monoclinic ZrO2 (P21/c), N on O's site next to Sc on Zr's site, charge +1, spin 1/2, on the O site with 3 Zr at a mean 2.09 Å, about C1 symmetry, nucleus: Zr with 6 O at 2.06 to 2.27 Å and 1 N at 2.25 Å, 2.25 Å from the atom with the most spin by HSE06 (remark: the isotropic part is numerically unsure by about 3 MHz; the isotropic part lacks core polarization) -> ⁹¹Zr hyperfine interaction tensor eigenvalue closest to zero 10.1 MHz, ⁹¹Zr principal hyperfine coupling constant of intermediate magnitude 11.0 MHz, ⁹¹Zr hyperfine interaction tensor eigenvalue of greatest magnitude 13.0 MHz